r2SCAN meta-GGA gives Mg on Ga's site next to Sn on Ga's site in wurtzite GaN (P63mc) (charge 0, atom: Sn with 4 N at 2.01 to 2.07 Å, part of the defect) a QTAIM atomic charge of Sn in the ground state of 1.99 e.

PBEsol ΔSCF on r2SCAN+rVV10 geometries gives a surface Ti atom (bonded to 5 N, and to Si of the adsorbate; level with the adsorbate-free surface's top heavy atom) beside reacted SiMe2Cl2 (split into C2H6ClSi (on Ti) and Cl (on Ti)) on bare TiN(100) surface (coverage = 0.86/nm2) (remark: its lab check passed, but had no case like this; other products may be lower) a ΔBE(Ti 2p3/2) vs. the substrate peak of -0.05 eV.

rev-vdW-DF2 predicts that MoO$_{2}$(C5H7O2)2 on the Mo(321) surface precovered with 7.8 O per nm² (1.67 nm² cell, acac: acetylacetonate) has a closest O(ads)–Mo(surf) contact of 2.01 Å, a max. C-C bond length (adsorbate) of 1.50 Å, a d$_{max}$(Mo-O) within the adsorbate of 2.09 Å and a d$_{max}$(C-O) within the adsorbate of 1.30 Å.

r2SCAN+rVV10 gives the ligand transfer F* + AlCl3 → Cl* + AlFCl2, which hands Cl to a top Al atom (originally bonded to 2 O and 2 F) on fluorinated α-Al$_{2}$O$_{3}$(0001) with 10.2 F/nm² (1.37 nm² slab cell) (remark: the starting site has a lower form) a length of the newly formed Cl-Al bond in the product of 2.06 Å.

PBEsol on r2SCAN geometries predicts that gallium diffusion by exchange with a vacancy in HfC (hafnium(IV) carbide) (Fm$\bar{3}$m, #225) (substituting for Hf, as a complex with a vacant Hf site) (remark: the same calculation in r2SCAN missed its lab check; a lower resting form isn't counted; a lower path may be missing) has an activation energy of diffusion at a fixed vacancy concentration of 2.57 eV.

r2SCAN meta-GGA gives nickel-site cadmium (Cd$_{Ni}$) in NiAl (nickel monoaluminide) (Pm$\bar{3}$m, #221) (chemical potentials bounded by the elemental phases or spontaneous vacancy formation, competing compounds not considered) (remark: not checked against measurements) a dissolution energy of Cd from bulk Cd (Ni-rich) of 2.79 eV and a dissolution energy of Cd from bulk Cd (Al-rich) of 1.73 eV.

RPBE on rescaled r2SCAN geometries gives I trapped at a vacancy of Ti in TiSi$_{2}$ (titanium disilicide) (Cmcm, #63) (remark: not checked against measurements; the lowest interstitial has a host atom off its site, which may take a high barrier to reach; the small cell strains the interstitial, raising its energy) a log₁₀(N$_{vac}$/N$_{host}$) for a trapped I fraction of 0.5 at T = 100 °C of -43.2, a log₁₀(N$_{vac}$/N$_{host}$) for a trapped I fraction of 0.5 at T = 400 °C of -24.2 and a log₁₀(N$_{vac}$/N$_{host}$) for a trapped I fraction of 0.5 at T = 800 °C of -15.3.

r2SCAN-D4/SMD//B3LYP-D4 gives Si-Si bond cleavage by aqueous HF in the SiF$_{3}$-Si(SiH$_{3}$)(GeH$_{3}$)$_{2}$ cluster model of SiGe (3 extra explicit H2O, [etchant] = 1 M, associative pathway) (remark: this method missed its lab check; the change with temperature is unreliable; B3LYP-D4 and ωB97M-V disagree, so the saddle may be misplaced; a lower path may exist) a log10 of the Eyring rate constant per bond (s⁻¹) at 80 °C and 1 M etchant of 0.1.

r2SCAN ΔSCF on r2SCAN+rVV10 geometries predicts that an N atom (in C6H18N3Ta; bonded to 2 C and Ta; N-C 1.44 to 1.45 Å, N-Ta 2.04 Å) of the adsorbed product of the step O-H* + O-Ta(NMe2)4* → (O)2Ta(NMe2)3* + HNMe2 (earlier: Ta(NMe2)5 binds at O-H and loses NMe2 as HNMe2) on (0001) face of hexagonal-phase La$_{2}$O$_{3}$ after hydroxylation, with OH at an areal density of 10.0 nm⁻² (coverage = 0.83/nm2) (remark: not checked against measurements; one of several forms of this termination; the surface is metastable, as it has a lower form; the product may have lower forms; a little less sure, as it converged slowly) has a nitrogen 1s core-level binding-energy shift relative to N bonded to 2 C and Ta in gaseous Ta[N(CH3)2]5, mean of 5 atoms of this kind of -1.67 eV and a ΔE$_{FS}$(N 1s) relative to N bonded to 2 C and Ta in gaseous Ta(NMe2)5, mean over 5 such atoms of -0.78 eV.

r2SCAN meta-GGA gives the sulfur-titanium pair (S$_{O}$–Ti$_{Hf}$) in m-hafnium(IV) oxide (O site (4 × Hf, 2.14–2.25 Å), q = 0) (remark: such values missed their lab check) an initial-state O 1s core-level shift ΔE$_{B}$ with respect to the perfect crystal for the atom at 3.3 Å from the defect centre of -0.01 eV, an initial-state O 1s core-level shift ΔE$_{B}$ with respect to the perfect crystal for the atom at 3.5 Å from the defect centre of -0.02 eV, a mean initial-state O 1s binding energy shift of 2 atoms at 3.7 Å from the defect centre, relative to the pristine crystal of -0.10 eV and an initial-state O 1s core-level shift ΔE$_{B}$ with respect to the perfect crystal for the atom at 3.9 Å from the defect centre of -0.02 eV.

PBEsol ΔSCF on HSE06+D3(BJ) geometries predicts that an O atom (bonded to 2 Hf at 1.89 to 2.07 Å with an angle of 144°; 0.0 Å from the defect's centre; 2.0 Å into the amorphous HfO2 from the interface) at an O dangling bond (backed by one Hf) (charge -1; 2.0 Å into the amorphous HfO2 from the interface) in a stack of a-HfO$_{2}$/1L-WS$_{2}$ heterostructure (remark: atoms' shifts narrowly missed their lab check; one small model of the interface) has an O 1s core-electron binding energy shift (ΔCEBE), zeroed at the interior average of the amorphous HfO$_{2}$ film without the defect of -1.34 eV, an initial-state contribution to the O 1s core-level shift relative to the mean line position inside defect-free amorphous HfO$_{2}$ of -1.25 eV and a core-hole screening part of the oxygen 1s XPS peak shift from the mean position inside the defect-free amorphous HfO$_{2}$ layer of -0.09 eV.

rev-vdW-DF2 gives an ordered monolayer of the aminosilane C8H21NSi (O-H* + R-SiMe2(NMe2) → O-SiMe2R* + HNMe2, R = butyl) on 4H-SiC (0001) bearing a single OH on each uppermost Si atom (coverage 2.04 molecules nm⁻², 1 per surface cell) (remark: this kind of calculation missed its lab check; on the hexagonally stacked one of this polytype's two terraces; such changes were mostly too negative; the uncoated slab has two close forms, which differ in work function) a coating-induced vacuum level shift without band bending of 0.03 eV.

HSE06 hybrid DFT gives near-interfacial nitrogen vacancy in the SiO$_{2}$/GaN(1$\bar{1}$00) system (3.3 Å into the GaN from interface 1, total charge +1, reaction: the N vacancy + H2 → 2 H on its cations) (remark: one path at one site in one model; not checked against measurements) an energy barrier from the initial state to the transition state of 0.19 eV, a barrier height for the reverse reaction of 1.19 eV and an energy difference between final and initial states, E$_{f}$ − E$_{i}$ of -0.99 eV.

ωB97X-D3(BJ) gives Ta(CH$_{3}$)$_{3}$Cl$_{2}$ + PH$_{3}$ → Ta(CH$_{3}$)$_{2}$(PH$_{2}$)Cl$_{2}$ + CH$_{4}$ (gas-phase protonolysis) an activation entropy at 298 K and 1 bar relative to the separated reactants on the singlet surface of -169.6 J/(mol K) and a ZPE contribution to ΔH‡ relative to the separated reactants on the singlet surface of 9.5 kJ/mol.

r2SCAN+rVV10 predicts that a single layer of Al$_{2}$Se$_{3}$ adopting an α-In$_{2}$Se$_{3}$-type lattice (in a form that is polar, but stacked as AbBaC, on its own relaxed lattice) (remark: not checked against measurements) has an energy relative to the polar form of 0.20 meV per 5-atom cell.

HSE06 on r2SCAN geometries gives a Zn atom (neighbours O at 1.94, 1.95 and 2.15 Å; H at 1.62 Å; nearest metal Zn at 2.78 Å; 1.62 Å from the defect) at an O vacancy with one H 2.2 Å away (charge -1; as H on metal; the missing O was bonded to 2 Ga and 2 Zn; the metals nearest to the vacant site are Ga at 1.4 Å, Ga at 1.6 Å, Zn at 2.1 Å, Zn at 2.6 Å and Zn at 2.7 Å) in non-crystalline Ga-Zn oxide of metal composition Ga:Zn = 1:1 (remark: such values missed their lab check; a learned potential made the glass; metals trap two of the electrons) a ⁶⁷Zn NQCC (C_Q) of 29.1 MHz and a quadrupole asymmetry parameter η of 0.22.

DFT (PBEsol) gives a supported Re_3 cluster on θ-TaN(0001) terminated by a complete NH layer at the next N positions (remark: an idealized termination; the same calculation in r2SCAN+rVV10 missed its lab check; reactions weren't searched for, so a lower one may exist) an energy of the surface-bond-breaking configuration relative to the lowest-energy intact configuration of -1.85 eV.

HSE06 (partly with r2SCAN force constants) + T-matrix and Boltzmann transport predicts that cobalt in an interstitial position (Co$_{i}$) in zinc blende gallium monoarsenide (F$\bar{4}$3m, #216) (q = +1, 2 unpaired spins, without phonon-carrier scattering) (remark: the same calculation in r2SCAN missed its lab check on dopants that give free carriers; the defect's scattering is probably a little low; leaves out scattering by the defect's spin or reorientation) has a lattice thermal conductivity κ$_{L}$ (300 K, 1e17 defects/cm³) of 46.2 W/m-K, a phonon thermal conductivity at 300 K and a defect density of 1 × 10¹⁸ cm⁻³ of 46.0 W/m-K, a lattice thermal conductivity at 300 K for a defect concentration of 1 × 10¹⁹ cm⁻³ of 44.6 W/m-K, a lattice contribution to the thermal conductivity at 300 K with 1 × 10²⁰ defects per cm³ of 35.8 W/m-K and a lattice thermal conductivity at 300 K for a defect concentration of 1 × 10²¹ cm⁻³ of 17.9 W/m-K.

rev-vdW-DF2 predicts that the band of the skeletal bend at Ge bonded to three Ge and N (mixed with the torsion of CH3 bonded to N; motion of the slab's own bonds; one mode per cell) at the reacting site after the step Ge-H* + SiMe3(NMe2) → Ge-NMe2* + SiHMe3 on H-terminated Ge(100)-(2×1) (one H per dimer atom) (1.3 nm² per periodic cell) (remark: not checked against measurements; the product may have lower forms) has an IR intensity per cell with the field normal to the surface of 0.0 km/mol.

harmonic transition-state theory on optB88-vdW//rev-vdW-DF2 gives the reaction O2* → 2 O* on Ru(10-15) precovered with 0.6 cymene per nm² (1.69 nm² cell, cymene: p-cymene) (remark: the same calculation in rev-vdW-DF2 missed its lab check on clean surfaces' barriers; the search may have missed a lower arrangement of the layer) a log10 of the reverse rate constant in s⁻¹ at 300 °C, per site at unit coverages of -17.9.

RPBE gives a single Pd adatom at a close-packed step of Ta(110) (remark: the same calculation in r2SCAN+rVV10 missed its lab check on metal adatoms) an E$_{ads}$(step foot) relative to the gas-phase atom (negative = exothermic) of -4.612 eV.

HISS + transition-state theory with a kT/h prefactor gives threefold-coordinated Si atom bonded to two Si and one O, close to the Al$_{2}$O$_{3}$/Si(001) interface (0.6 Å into the Si from interface 1, the upper (001) face of Si against Al2O3, total charge 0, reaction: Si-H + NH3 → Si-NH2 + H2) (remark: one path at one site in one model; the bonds that change differ from those named; the products have a lower arrangement; not checked against measurements) a log10 of the backward rate constant in s⁻¹, including ZPE correction, at 125 °C of 4.6 and a log10 of the backward rate constant in s⁻¹, including ZPE correction, at 400 °C of 8.2.

transition-state theory with Eckart tunneling on r2SCAN-D4//ωB97X-D3(BJ) predicts that the formation of SiHCl$_{2}$ and HBr from SiH$_{2}$Cl$_{2}$ and a free Br atom via gas-phase abstraction has a common logarithm of the high-pressure limiting rate coefficient in cm³ molecule⁻¹ s⁻¹ at 100 °C of -9.9, a common logarithm of the high-pressure limiting rate coefficient in cm³ molecule⁻¹ s⁻¹ at 200 °C of -9.9, a common logarithm of the high-pressure limiting rate coefficient in cm³ molecule⁻¹ s⁻¹ at 300 °C of -10.0 and a common logarithm of the high-pressure limiting rate coefficient in cm³ molecule⁻¹ s⁻¹ at 400 °C of -10.0.

optB88-vdW//rev-vdW-DF2 gives NH$_{3}$* + F* ⟶ NH$_{2}$* + HF* on the mixed Ni-Si termination of NiSi(010) with axes b < a < c (remark: the same calculation in rev-vdW-DF2 missed its lab check) a barrier height from the separately adsorbed reactants of 1.63 eV.